{"compound": "fluorite-type PtAl2", "space_group": "Fm-3m", "system": "(111) surface, 17.0 Å film", "method": "RPBE", "electron work function [eV]": 4.03}